Compound  Symmetry  Case  Functional  Remark  Result
Ti5Si3  P63/mcm  V on Ti's site, the lowest of the inequivalent sites, rich limits set by the pure elements or spontaneous vacancies, ignoring other compounds  optB86b-vdW on r2SCAN geometries  not checked against measurements  solution energy of V under Ti-rich conditions, relative to bulk V 0.11 eV; solution energy of V under Si-rich conditions, relative to bulk V -1.13 eV
bare monoclinic HfO2(-111)  -  reaction GaEt3 → GaEt2* + Et* (dissociative adsorption), 1.31 nm² cell  rev-vdW-DF2//r2SCAN+rVV10  r2SCAN+rVV10 missed its lab check on barriers; a lower path may exist  Ea from the adsorbed state 0.46 eV; ETS − E(separated reactants) -0.99 eV; energy barrier of the reverse step 0.04 eV; overall energy barrier (largest rise from any state to a later one) 0.46 eV